Computed values

Q: What does r2SCAN ΔSCF on r2SCAN+rVV10 geometries give for a surface W atom (bonded to 10 W, and to 2 O of the adsorbate; 0.1 Å above the adsorbate-free surface's top heavy atom; one of 2 alike) beside reacted O3 (split into 3 × O (on W)) on W(110) (clean surface) (adsorbed at an areal density of 0.88/nm²) (remark: its lab check passed, but had no case like this; other products may be lower)?
A: The W 4f7/2 core-level binding energy (CLBE, Fermi-level reference, aligned to one measured peak) is 31.64 eV, the binding energy offset of the tungsten 4f7/2 photoemission peak from the substrate's own peak is 0.25 eV, the initial-state component of the W 4f7/2 binding energy shift with respect to the substrate line is 0.37 eV and the ΔBE_final(W 4f7/2) vs. substrate peak is -0.12 eV.